Calculated properties

When Cs₄LiSnWO₃F₉ (R3m, No. 160) is calculated with r2SCAN, the ρ_calc is 5.04 g/cm3 and the atomisation energy per atom is 4.55 eV per atom. We ran r2SCAN on TiNbMo (I4mm, No. 107) and found that its ρ_calc is 7.84 g/cm3, its decomposition energy ΔE_d (compound minus competing phases) is 39 meV per atom, its atomisation energy per atom is 5.64 eV per atom and its DOS at E_F is 1.35 per eV per atom. In experiments on ZnWO4 (P2/c), the density is 7.872 g/cm³ (sanmartinite, X-ray density). When monoclinic ZnWO₄ is calculated with r2SCAN, the ρ_calc is 7.91 g/cm3, the decomposition energy ΔE_d (compound minus competing phases) is -54 meV per atom and the atomisation energy per atom is 5.61 eV per atom. We ran r²SCAN+U on V2SiO4 (Fd-3m) and found that its ρ_calc is 4.61 g/cm3 and its decomposition energy ΔE_d (compound minus competing phases) is -43 meV per atom. We ran r2SCAN on KSn₂Ge₃ (Cmcm, No. 63) and found that its ρ_calc is 4.91 g/cm3, its decomposition energy ΔE_d (compound minus competing phases) is 33 meV per atom, its atomisation energy per atom is 3.27 eV per atom and its DOS at E_F is 0.19 per eV per atom. When CaGa₂Sb₂ (R-3m, No. 166) is calculated with r2SCAN, the ρ_calc is 5.04 g/cm3, the decomposition energy ΔE_d (compound minus competing phases) is 15 meV per atom, the atomisation energy per atom is 3.13 eV per atom and the DOS at E_F is 0.04 per eV per atom. When Rb₃Rh₂I₉ (P6₃/mmc, No. 194) is calculated with vdW-DF-cx, the ρ_calc is 5.08 g/cm3 and the decomposition energy ΔE_d (compound minus competing phases) is 18 meV per atom. We ran r²SCAN+rVV10 on Ga₂AlS₄ (P6₃/mmc, No. 194) (no spin) and found that its ρ_calc is 3.43 g/cm3 and its atomisation energy per atom is 4.11 eV per atom. When HgIn₆Te₄ (P-1, No. 2) is calculated with r²SCAN+rVV10, the ρ_calc is 6.95 g/cm3, the decomposition energy ΔE_d (compound minus competing phases) is 98 meV per atom, the atomisation energy per atom is 2.65 eV per atom and the DOS at E_F is 0.31 per eV per atom. In the lab, AlSb (F-43m) shows a density of 4.26 g/cm³ (300 K) and a cohesive energy of 3.6 eV per atom (enthalpy of atomisation). When AlSb (P42/mnm) is calculated with r²SCAN+rVV10, the ρ_calc is 4.03 g/cm3, the decomposition energy ΔE_d (compound minus competing phases) is 84 meV per atom and the atomisation energy per atom is 3.42 eV per atom. We ran r²SCAN+U on KAg₂₃Ni₇InF₄₈ (P-1, No. 2) and found that its ρ_calc is 6.01 g/cm3 and its decomposition energy ΔE_d (compound minus competing phases) is 23 meV per atom. When Zr₆Pb₂C₃H₄ (R-3m, No. 166) is calculated with r2SCAN, the ρ_calc is 7.79 g/cm3, the atomisation energy per atom is 5.58 eV per atom and the DOS at E_F is 0.208 per eV per atom. We ran r²SCAN+rVV10 on ZrSn2Se4 (Pbam) and found that its ρ_calc is 5.36 g/cm3, its decomposition energy ΔE_d (compound minus competing phases) is 37 meV per atom and its atomisation energy per atom is 4.28 eV per atom. When B₃ON₂F (Pnnm, No. 58) is calculated with r²SCAN+rVV10, the ρ_calc is 2.40 g/cm3 and the atomisation energy per atom is 6.57 eV per atom. When Ti₅Ta₂Si₂N₁₀ (R-3m, No. 166) is calculated with r2SCAN, the ρ_calc is 6.92 g/cm3, the decomposition energy ΔE_d (compound minus competing phases) is 65 meV per atom, the atomisation energy per atom is 6.66 eV per atom and the DOS at E_F is 0.37 per eV per atom. We ran r²SCAN+rVV10 on Mo₃S₈ (P3m1, No. 156) and found that its ρ_calc is 3.49 g/cm3, its decomposition energy ΔE_d (compound minus competing phases) is 48 meV per atom and its atomisation energy per atom is 4.62 eV per atom. When LiMg₄Pd₂Pt₄Tl (P4/nmm, No. 129) is calculated with r2SCAN, the ρ_calc is 11.53 g/cm3, the decomposition energy ΔE_d (compound minus competing phases) is 56 meV per atom, the atomisation energy per atom is 4.14 eV per atom and the DOS at E_F is 0.26 per eV per atom. When CaBi₂Te₄ (R-3m, No. 166) is calculated with r²SCAN+rVV10, the ρ_calc is 6.67 g/cm3 and the atomisation energy per atom is 3.19 eV per atom. We ran r2SCAN on InPaO₄ (I4₁/a, No. 88) and found that its ρ_calc is 8.84 g/cm3, its decomposition energy ΔE_d (compound minus competing phases) is 12 meV per atom and its atomisation energy per atom is 6.36 eV per atom. When Ni₉Zn₂Al₇ (P-31m, No. 162) is calculated with r2SCAN, the ρ_calc is 6.69 g/cm3, the decomposition energy ΔE_d (compound minus competing phases) is 3 meV per atom, the atomisation energy per atom is 4.46 eV per atom and the DOS at E_F is 0.43 per eV per atom. When La2Lu3YMoSb2 (Amm2) is calculated with r2SCAN, the ρ_calc is 7.95 g/cm3, the decomposition energy ΔE_d (compound minus competing phases) is 22 meV per atom, the atomisation energy per atom is 4.63 eV per atom and the DOS at E_F is 0.54 per eV per atom. When Pb₅Ru₈O₂₆ (R-3m, No. 166) is calculated with r2SCAN, the ρ_calc is 7.14 g/cm3, the decomposition energy ΔE_d (compound minus competing phases) is 17 meV per atom, the atomisation energy per atom is 4.69 eV per atom and the DOS at E_F is 0.15 per eV per atom. When Hf₂ZrTa₂FeOs₆Ir₃Al₅ (P1, No. 1) is calculated with r2SCAN, the ρ_calc is 15.02 g/cm3, the decomposition energy ΔE_d (compound minus competing phases) is 46 meV per atom and the atomisation energy per atom is 7.08 eV per atom. When Gd₆O(CO₃)₆(OH)₄ (P3, No. 143) is calculated with r2SCAN, the ρ_calc is 5.67 g/cm3, the decomposition energy ΔE_d (compound minus competing phases) is 27 meV per atom and the atomisation energy per atom is 6.07 eV per atom.